When Zn substituting for Li in LiMnBO3 (P-6) (1 in 6) is calculated with BEEF-vdW (remark: not the ground state; doubtful: the moment doesn't fit the electron count, so bands are partly filled on this k-mesh), the total magnetic moment per cell is 29.5 μ_B and the largest single-site spin moment (m_max) is 4.435 μ_B. We ran LDA on Ru_Bi in tetradymite-type Bi2Se2Te (1-in-14 replacement) (remark: doubtful: the moment doesn't fit the electron count, so bands are partly filled on this k-mesh) and found that its total magnetic moment per cell is 0.750 μ_B and its largest single-site spin moment (m_max) is 0.391 μ_B. When Ga2Sc2La (I4/mmm) is calculated with PBEsol, the DOS near E_F (about ±0.4 eV) is 1.034 states/eV per atom. When the (010) surface of InRbP (C2/m) (slab thickness = 10.4 Å) is calculated with WC, the ionization potential (IP) is 2.67 eV.